Q: What does SCAN give for a two-dimensional structure of GaInSeTe [R3m, no. 160] (3 layers thick) (remark: doubtful)?
A: The IP is 4.41 eV.